First-principles data

We ran PBEsol on KNa5Sb2O8 (P2) and found that its theoretical bandgap energy is 2.23 eV. When α-germanium selenide (Pnma, No. 62) is calculated with rev-vdW-DF2, the theoretical bandgap energy is 0.60 eV. In experiments on it, the band gap is 1.16 eV (orthorhombic).